Calculated properties

| Crystal | Case | Method | Maximum retarding force on the recoiling GeCl fragment [eV/Å] | GeCl displacement along the outward normal at peak force [Å] | Emission angle θ with respect to the surface normal as the GeCl comes clear [deg] | Surface-parallel component of the GeCl translational energy at escape [eV] | Internal (rotational + vibrational) kinetic energy of the ejected GeCl as it comes clear [eV] | Slab KE as the GeCl fragment clears the surface [eV] |
|---|---|---|---|---|---|---|---|---|
| Si₀.₅Ge₀.₅(100) (2×1), H-capped on every dimer atom, with 6.5 nm⁻² of the H exchanged for Cl | recoil ejection of GeCl from the surface, GeCl given a 7.012 eV kick as a whole normal to and out of the surface, 2 Ge-Ge and 1 Ge-Si bonds to the surface, Ge lying 2.05 Å below the top atom, 1.22 nm² lateral cell, 0 K, one MD run | r2SCAN molecular dynamics | 3.82 | 1.12 | 28 | 0.14 | 0.14 | 0.83 |